{"formula": "C₄H₁₂O₃Si", "sg": "P2₁/c", "xc": "r2SCAN+rVV10", "electron effective mass [m_0]": 1.10}
{"formula": "calcium ruthenium oxide CaRuO₄", "sg": "Pbcn", "xc": "r²SCAN", "electron effective mass [m_0]": 7.90}